{"formula": "1T-HfS2", "case": "temperature: 300", "xc": "HSE06+D3", "lattice thermal conductivity along c at 300 K by the Boltzmann equation in HSE06 [W/(m K)]": 4.54}
{"formula": "MgCdSe2", "sg": "P-4m2", "case": "temperature: 300", "xc": "DFT-HSE06", "lattice thermal conductivity along c at 300 K by the Boltzmann equation in HSE06 [W/(m K)]": 7.20}
{"formula": "ScIn3S6", "sg": "R3, rhombohedral", "case": "temperature: 300", "xc": "DFT-HSE06", "lattice thermal conductivity along c at 300 K by the Boltzmann equation in HSE06 [W/(m K)]": 2.87}
{"formula": "Sr3Sc4O9", "sg": "R3, rhombohedral", "case": "temperature: 300", "xc": "DFT-HSE06", "lattice thermal conductivity along c at 300 K by the Boltzmann equation in HSE06 [W/(m K)]": 2.78}
{"formula": "Hg2SnSiP4", "sg": "I-4, tetragonal", "case": "temperature: 300", "xc": "DFT-HSE06", "lattice thermal conductivity along c at 300 K by the Boltzmann equation in HSE06 [W/(m K)]": 2.68}
{"formula": "Al4CO4", "sg": "Cmc21, orthorhombic", "case": "temperature: 300", "xc": "DFT-HSE06", "lattice thermal conductivity along c at 300 K by the Boltzmann equation in HSE06 [W/(m K)]": 47.16}
{"formula": "HgCdO2", "sg": "C2/m, monoclinic", "case": "temperature: 300", "xc": "DFT-HSE06", "lattice thermal conductivity along c at 300 K by the Boltzmann equation in HSE06 [W/(m K)]": 12.43}
{"formula": "geikielite (MgTiO3)", "sg": "R-3, rhombohedral", "case": "temperature: 300", "xc": "DFT-HSE06", "lattice thermal conductivity along c at 300 K by the Boltzmann equation in HSE06 [W/(m K)]": 10.47, "experiment": "thermal conductivity = 7.53 W/(m K) (commercial dielectric ceramic grade)"}